First-principles data

compound  symmetry  system  lab value  theory  remark  result
Ba3BN3  P4/mmm  -  -  HSE  doubtful  directionally averaged hole effective mass (harmonic mean) 0.554 m₀
In5NP4  #160  -  -  r2SCAN+SOC  -  atomic volume 24 Å³/atom
ordered SnS1.75Se0.25  #160  -  -  GGA-PBEsol  -  compression modulus 40 GPa
Ba2Rh2Zn  R-3m  -2.4% biaxial strain in the (0001) plane  -  r²SCAN  -  cell length a 4.404 Å; lattice parameter c 28.82 Å; D_calc 5.618 g cm⁻³; mean nearest-neighbour distance 2.698 Å; min. Rh–1NN distance 2.570 Å; maximum distance from Rh to its first-shell neighbors 2.891 Å
CdLi2Se2SnTe2  #5  -  -  GGA-PBEsol  -  atomic volume 28 Å³/atom
Rh2ZnIn  P4/mmm  +2% biaxial strain in the (110) plane  -  r²SCAN  -  atomic volume 15 Å³/atom
Cl4KO2RbRu  #119  -  -  r²SCAN  doubtful: the cell and its end members may not have kept one structure  enthalpy of mixing ΔH_mix from the I4/mmm end members Rb2RuO2Cl4 and K2RuO2Cl4 2.804 meV atom⁻¹
intermetallic MgLaPtAu  #160  -  -  LDA  -  computed VBM–CBM gap 0.0 eV
barium titanium palladium oxide Ba2TiPdO6  #225  -  -  r²SCAN  -  formation energy per atom -2.5 eV atom⁻¹
HgMnSeTe  #8  -  -  WC  -  highest spin moment of any atom 4.352 Bohr magnetons
Sn2Ge5Si  P3m1  +3% uniaxial strain along [0001]  -  optPBE-vdW  -  ΔE vs. the undeformed cell 7.952 meV atom⁻¹; longitudinal stress in uniaxial tension (+) or compression (−) 3.156 GPa
calcium magnesium palladium oxide CaMgPd2O6  #38  -  -  SevenNet-l3i5+D3(BJ) (machine-learned potential)  -  atomic volume 11 Å³/atom
Ta3Nb3As3Sb2P  C2  at 6 GPa  -  HISS  -  computed VBM–CBM gap 0.0 eV
BeHg2Zn2Se5  I-4m2  -  -  HSE  -  computed lowest direct bandgap 1.347 eV
bismuth selenochloride (BiSeCl)  #186  -  -  PET-MAD-S 1.6+D3(BJ) (machine-learned potential)  -  average lattice thermal conductivity at 300 K 2.755 W/(m K); in-plane (⊥ c) lattice thermal conductivity at 300 K 3.696 W/(m K); lattice thermal conductivity parallel to c (300 K) 0.874 W/(m K); directionally averaged lattice thermal conductivity at 300 K without isotope scattering 2.768 W/(m K)
wurtzite Si0.5Ge0.5  #186  -  Si0.5Ge0.5 (alloy, amorphous): optical gap = 1.43 eV (film, hydrogenated a-Si,Ge:H, about 50 at.% Ge, magnetron sputtered, Tauc plot)  WC  -  computed VBM–CBM gap 0.4 eV
intermetallic Ti2Nb2Ru  #139  -  -  LDA  doubtful: it includes the strain energy of another functional's geometry  formation energy per atom -0.3 eV atom⁻¹
HfZr2PbO8  I-42m  at 7.5 GPa  -  HSE  -  computed lowest direct bandgap 3.783 eV
CsLiZnSe2  I-4m2  -  -  GGA-PBEsol  -  formation energy per atom -1.1 eV atom⁻¹
intermetallic SrPb2Bi  #123  +0.8% (110) biaxial strain  -  vdW-DF-C09  doubtful  near-Fermi-level density of states (DOS, window half-width ≈ 0.2 eV) 0.563 states/eV per atom
hafnium zirconium niobium nitride HfZrNbN3  #187  -  -  r²SCAN  -  300 K lattice-scattering resistivity in the basal plane 103.1 micro-ohm cm; phonon-limited resistivity along the c axis at 300 K 32.78 micro-ohm cm; λ_ep 0.724; 300 K electron mean free path 2.856 nm
magnesium zinc nitride Mg2ZnN2  #139  -  -  WC  -  computed lowest direct bandgap 0.450 eV
ordered AlP0.8As0.2  #82  -  -  PET-OMat-S (machine-learned potential)  without LO-TO splitting  highest optical phonon frequency at Γ 423 cm-1
TaPt2S3Te2Se  Cm  -  -  mBEEF  doubtful: it includes the strain energy of another functional's geometry  formation energy per atom -0.5 eV atom⁻¹